DFT results

* AlN(10-10), with one F on each top Al and one H on each top N, after replacing 3.2 N per nm² by 3 F each, 0.93 nm² cell: r²SCAN+rVV10 (remark: a rebuilt layer, which a real surface needn't reach; from a provisional projection) pre-modification mean ICOHP of the back bonds to N that survive, at surface Al that becomes bonded to 1 added F -5.63 eV, mean ICOHP of the intact Al–N back bonds after modification, for surface Al bonded to 1 added F -5.93 eV
* Cl-covered cubic TaN(100) at a coverage of 10.4 Cl atoms/nm², starting from the clean surface, 0.77 nm² cell: r²SCAN+rVV10 (remark: a rebuilt layer, which a real surface needn't reach; from a provisional projection; r2SCAN+rVV10's magnetism here may be an artefact; the slab may be too thin; the starting surface has a lower form) pre-modification ⟨ICOHP(Ta–N)⟩ over unbroken backbonds of outward-displaced surface Ta coordinated by 4 added Cl -3.85 eV, bond-averaged ICOHP after modification between a lifted surface Ta bound to 4 added Cl and the N neighbours to which it is still back-bonded -6.61 eV
* GaN(0001) with 75% of the surface Ga atoms terminated by OH and 25% by H2O, after adsorption of 3.8 HCl/nm², 1.05 nm² cell: r²SCAN+rVV10 (remark: a rebuilt layer, which a real surface needn't reach; from a provisional projection; the polar slab has an unscreened field; the starting surface has a lower form) pre-modification mean ICOHP of the back bonds to N that survive, at surface Ga that becomes bonded to 1 added Cl -5.61 eV, mean ICOHP of the intact Ga–N back bonds after modification, for surface Ga bonded to 1 added Cl -5.61 eV
* (0001)-oriented β-Si3N4 whose surface, originally holding 6.0 F and 6.0 NH per nm², has lost 2.0 N/nm² and gained 3 F for every N lost, 1.50 nm² cell: r²SCAN+rVV10 (remark: a rebuilt layer, which a real surface needn't reach; from a provisional projection) pre-modification ⟨ICOHP(Si–N)⟩ over unbroken backbonds of outward-displaced surface Si coordinated by 2 added F -8.20 eV, bond-averaged ICOHP after modification between a lifted surface Si bound to 2 added F and the N neighbours to which it is still back-bonded -8.59 eV
* F-adsorbed TiN(100) (θ = 16.8 F/nm², initially adsorbate-free surface), 0.71 nm² cell: r²SCAN+rVV10 (remark: a rebuilt layer, which a real surface needn't reach; from a provisional projection; the slab may be too thin) pre-modification mean ICOHP of the back bonds to N that survive, at surface Ti that becomes bonded to 1 added F -3.36 eV, mean ICOHP of the intact Ti–N back bonds after modification, for surface Ti bonded to 1 added F -3.37 eV